Simulation summary

LaOSe (space group P21/c) was studied in G0W0 with spin-orbit coupling, where its computed energy band gap equals 1.73 eV. Within r²SCAN, Co2 H3 Mn1 (space group I4$_{1}$/amd) is found to have a computed energy band gap of 0.00 eV. Within r2SCAN+U, Co4Fe5Ge3O16 (space group Cm) is found to have a computed energy band gap of 0.85 eV. Ge2 Mg1 Mn2 Zn1 (space group P4mm) was studied in r²SCAN, where its computed energy band gap equals 0.00 eV.